DFT results

| compound | symmetry | method | calculated minimum direct band gap [eV] |
|---|---|---|---|
| orthorhombic TlVO3 | Pbcm, no. 57 | HSE | 4.08 |